Simulation summary

Crystal & Space group & System & Theory & Remark & Result \\
\hline
cinnabar-phase CdTe & - & Au substitutional on Cd (Au$_{\mathrm{Cd}}$), 1 out of 12 & MS-B86bl & doubtful: it includes the strain energy of another functional's geometry & substitution energy E$_{sub}$ 1.1 eV \\
Hf$_{3}$Co$_{2}$Au$_{3}$(10$\bar{1}$0) slab & No. 189 & 6.0 Å slab & DFT-PBEsol & - & calculated bandgap energy 0.0 eV \\
InAsS$_{3}$ & - & P substitutional on As (P$_{\mathrm{As}}$) in a sheet, 1 out of 4 & DFT-HSE06 & - & electron affinity (EA) 4.7 eV \\
YAg$_{6}$Al$_{4}$ & No. 187 & neutral Ag self-interstitial (Ag$_{\mathrm{i}}$), 33-atom host supercell & DFT (LDA) & - & N(E) within ~0.4 eV of E$_{F}$ 0.292 states/eV per atom \\
MnFe7 & I4/mmm & - & MACE-MPA-0 (machine-learned potential) & without LO-TO splitting & ω$_{max}$(Γ) 234 cm^-1 \\
Pd$_{2}$CoNiGe$_{2}$ & No. 115 & - & SevenNet-l3i5 (machine-learned potential) & - & volume 14 Å³ per atom \\
ordered CdPbP$_{0.5}$As$_{1.5}$ & No. 5 & - & DFT-r2SCAN & - & calculated bandgap energy 0.0 eV \\
CoO$_{8}$Cl$_{2}$ & No. 148 & sheet, 2-layer & DFT-r2SCAN & - & electron affinity (EA) 6.0 eV \\
FeCoGaSi & No. 216 & - & PET-OMat-S (machine-learned potential) & - & volume 11 Å³ per atom \\
TiRh$_{5}$Zn$_{2}$ & No. 139 & - & DFT-HSE06 & - & N(E) within ~0.2 eV of E$_{F}$ 0.354 states/eV per atom \\
La$_{2}$Pd$_{6}$B(0001) slab & No. 166 & 10.3 Å slab & DFT-r2SCAN & doubtful & WF 3.8 eV \\
PtS2 & Fd-3m & (001) surface, 10.0 Å film & DFT-HSE06 & - & VBM depth below vacuum 6.2 eV \\
La3Ga3Ge & Imm2 & - & DFT-r2SCAN & - & volume 26 Å³ per atom \\
Ti$_{5}$VGa$_{6}$ & No. 71 & - & DFT-r2SCAN & - & E$_{form}$ -0.5 eV per atom \\
Ti$_{4}$Ru$_{5}$Ga & No. 123 & Pb substitutional on Ga (Pb$_{\mathrm{Ga}}$), 1 out of 4 & DFT-HSE06 & - & N(E) within ~0.4 eV of E$_{F}$ 0.155 states/eV per atom \\
In2B2As3Sb & Cm & (010) surface, 7.4 Å film & DFT-r2SCAN & - & average nearest-neighbour interatomic distance 2.234 Å; slab thickness d between the centres of the outermost atoms 6.527 Å; shortest interatomic distance d$_{min}$ 2.015 Å \\